With r²SCAN+SOC, we obtain for In2Ga3P5 (space group I-4m2) (remark: doubtful: it includes the strain energy of another functional's geometry) a formation enthalpy of -0.44 eV per atom. With optB86b-vdW, we obtain for Y<sub>6</sub>Zn<sub>3</sub>Al<sub>2</sub>Ga (space group Immm, #71) (remark: doubtful: it includes the strain energy of another functional's geometry) a formation enthalpy of -0.47 eV per atom. Calculations on Ba<sub>3</sub>SrO<sub>8</sub> (space group Imm2, #44) with r2SCAN meta-GGA yield a formation enthalpy of -2.00 eV per atom. With PBEsol+D3(BJ), we obtain for AlGa3Te6 (space group P1) a formation enthalpy of -0.24 eV per atom. Calculations on Re<sub>2</sub>MoS<sub>5</sub>Te (space group P3m1, #156) with N12 (remark: doubtful: it includes the strain energy of another functional's geometry) yield a formation enthalpy of -0.34 eV per atom. Calculations on CsPbSe3 (space group P-1) with DFT (PBEsol) yield a formation enthalpy of -0.52 eV per atom. With PET-OMAD-S (machine-learned potential), we obtain for Cd<sub>8</sub>Se<sub>3</sub>Te<sub>5</sub> (space group P3m1, #156) a formation enthalpy of -0.43 eV per atom. Calculations on TiAgZnSn (space group P4mm, #99) with optB86b-vdW yield a formation enthalpy of -0.10 eV per atom. With PET-OMat-S (machine-learned potential), we obtain for TaNiP (space group P6<sub>3</sub>/mmc, #194) a formation enthalpy of -0.61 eV per atom. Calculations on CdGeSe2 (space group P4/mmm) with RPA@r²SCAN yield a formation enthalpy of -0.36 eV per atom. Calculations on Sr2SeI2 (space group P-3m1) with DFT-LDA yield a formation enthalpy of -2.07 eV per atom. Calculations on Nb<sub>3</sub>MoRu<sub>2</sub> (space group Cmmm, #65) with r²SCAN+SOC yield a formation enthalpy of -0.28 eV per atom. Calculations on Zr₄CuSnC₂ (space group P6̄m2, hexagonal) with DFT-LDA (remark: doubtful: it includes the strain energy of another functional's geometry) yield a formation enthalpy of -0.65 eV per atom. Calculations on Sr<sub>3</sub>CaPt<sub>4</sub>Ga<sub>2</sub> (space group C2, #5) with r²SCAN+SOC yield a formation enthalpy of -0.91 eV per atom. With PET-OMat-S+D3(BJ) (machine-learned potential), we obtain for Be<sub>3</sub>HgZn<sub>2</sub>Te<sub>6</sub> (space group P3m1, #156) a formation enthalpy of -0.24 eV per atom. With r²SCAN+D3(BJ), we obtain for InSb<sub>3</sub>Se<sub>2</sub>Te<sub>4</sub> (space group R3m, #160) a formation enthalpy of -0.26 eV per atom.